DFT results

Within DFT (PBE), Pb3HgVP4 (No. 215) (at 4 GPa) (remark: doubtful) is found to have a density of states within about 0.2 eV of the Fermi level of 0.472 states/eV per atom.

NaGaOSe (No. 25) (at 2 GPa) was studied in PBE+D3(BJ), where its density of states within about 0.2 eV of the Fermi level equals 0.293 states/eV per atom.

Within DFT-LDA, LiYCu4 (No. 216) is found to have a density of states within about 0.2 eV of the Fermi level of 0.582 states/eV per atom, a shear modulus (Hill average) of 41.03 GPa, a Young's modulus (Hill average) of 110.3 GPa, an elastic constant C11 of 170.4 GPa, an elastic constant C12 of 91.58 GPa and an elastic constant C44 of 42.14 GPa.

Pt3NiGeSi3 (No. 6) (at 16 GPa) was studied in DFT (PBE), where its density of states within about 0.2 eV of the Fermi level equals 0.244 states/eV per atom.

CsCl-type InLa (No. 221) was studied in r2SCAN meta-GGA, where its density of states within about 0.2 eV of the Fermi level equals 0.468 states/eV per atom, its mean Fermi velocity equals 4.165 10⁵ m/s, its shear modulus (Hill average) equals 22.13 GPa, its Young's modulus (Hill average) equals 58.03 GPa, its elastic constant C11 equals 63.12 GPa and its elastic constant C12 equals 45.25 GPa.

AgIn (No. 156) (+1.6% uniaxial strain along [0001]) was studied in DFT (PBE) (remark: doubtful), where its density of states within about 0.2 eV of the Fermi level equals 0.333 states/eV per atom.

Within DFT (PBEsol), MgAl2CGe (No. 156) (at 3 GPa) is found to have a density of states within about 0.2 eV of the Fermi level of 0.188 states/eV per atom.

Within DFT (PBE), SnGe (Imm2) (+0.5% biaxial strain in the (001) plane) is found to have a density of states within about 0.2 eV of the Fermi level of 0.058 states/eV per atom, an energy relative to the unstrained cell of 0.292 meV/atom and a mean in-plane stress, positive in tension of 0.387 GPa.

Ba2VSbO6 (No. 123) was studied in DFT (PBE), where its density of states within about 0.2 eV of the Fermi level equals 0.270 states/eV per atom, its spin polarisation near the Fermi level equals 80.08 % and its largest spin moment on one atom equals 1.253 μB.

Within DFT (PBE), TiPtTe4 (No. 10) is found to have a density of states within about 0.2 eV of the Fermi level of 0.566 states/eV per atom.

Within MS2, Ge2HfNbO6 (I4mm) (at 6 GPa) is found to have a density of states within about 0.2 eV of the Fermi level of 0.260 states/eV per atom.

Within vdW-DF, A15 Zr3Au (No. 223) is found to have a density of states within about 0.2 eV of the Fermi level of 1.091 states/eV per atom.

Within rSCAN, PtHgIn (No. 156) (-2.4% biaxial strain in the (0001) plane) is found to have a density of states within about 0.2 eV of the Fermi level of 0.377 states/eV per atom.

Within revPBE, LiMgPtSn (F-43m) is found to have a density of states within about 0.2 eV of the Fermi level of 0.280 states/eV per atom and a mean Fermi velocity of 9.503 10⁵ m/s.

Within DFT (PBE), MnFe4Co3 (No. 35) (+1.5% biaxial strain in the (001) plane) is found to have a density of states within about 0.2 eV of the Fermi level of 1.005 states/eV per atom, a spin polarisation near the Fermi level of -12.43 %, a largest spin moment on one atom of 2.629 μB and a mean in-plane stress, positive in tension of 4.835 GPa.

VMoAs2 (No. 156) was studied in DFT (PBE), where its density of states within about 0.2 eV of the Fermi level equals 0.662 states/eV per atom.

Within r2SCAN meta-GGA, CoNiSi2 (Pmn21) (on the lattice of PtNiSi2) is found to have a density of states within about 0.2 eV of the Fermi level of 0.341 states/eV per atom.

Within r2SCAN+rVV10, A15 Nb3Sn (Pm-3n) is found to have a density of states within about 0.2 eV of the Fermi level of 1.348 states/eV per atom.

Within rSCAN, Ti4O5 (No. 87) (at 12 GPa) is found to have a density of states within about 0.2 eV of the Fermi level of 0.407 states/eV per atom.

Within DFT (PBE), CuLi2F3 (No. 139) is found to have a density of states within about 0.2 eV of the Fermi level of 0.131 states/eV per atom.

AuAlO2 (P4/mmm) was studied in vdW-DF-cx (remark: doubtful), where its density of states within about 0.2 eV of the Fermi level equals 0.313 states/eV per atom.

Within rev-vdW-DF2, AsTe (No. 225) (-1% biaxial strain in the (001) plane) is found to have a density of states within about 0.2 eV of the Fermi level of 0.555 states/eV per atom, a mean Fermi velocity of 14.48 10⁵ m/s, an energy relative to the unstrained cell of 2.719 meV/atom and a mean in-plane stress, positive in tension of -1.623 GPa.

CuZn (R-3m) (+2.25% biaxial strain in the (0001) plane) was studied in r2SCAN meta-GGA, where its density of states within about 0.2 eV of the Fermi level equals 0.267 states/eV per atom.

Within TPSS, ZrMoN2 (P-3m1) is found to have a density of states within about 0.2 eV of the Fermi level of 0.300 states/eV per atom and a mean Fermi velocity of 3.602 10⁵ m/s.

Within r2SCAN meta-GGA, ZrW4C5 (No. 187) (on the lattice of NbW4C5) is found to have a density of states within about 0.2 eV of the Fermi level of 0.304 states/eV per atom.

Within rev-vdW-DF2, SnPtSe4 (No. 10) is found to have a density of states within about 0.2 eV of the Fermi level of 0.095 states/eV per atom.

CaBSiN (No. 129) was studied in optB88-vdW, where its density of states within about 0.2 eV of the Fermi level equals 0.175 states/eV per atom.

AgGaOTe (No. 160) (at 8 GPa) was studied in r2SCAN meta-GGA, where its density of states within about 0.2 eV of the Fermi level equals 0.378 states/eV per atom.

PbSiCSn (R3m) was studied in rev-vdW-DF2, where its density of states within about 0.2 eV of the Fermi level equals 0.322 states/eV per atom.

Within PW91, LiAuPbN2 (P-4m2) is found to have a density of states within about 0.2 eV of the Fermi level of 0.295 states/eV per atom.

Sr2RuNbO6 (No. 123) was studied in DFT (PBEsol) (remark: doubtful), where its density of states within about 0.2 eV of the Fermi level equals 0.279 states/eV per atom, its spin polarisation near the Fermi level equals -3.38 % and its largest spin moment on one atom equals 0.414 μB.

Ag2AuSn (No. 25) was studied in DFT (PBEsol), where its density of states within about 0.2 eV of the Fermi level equals 0.276 states/eV per atom.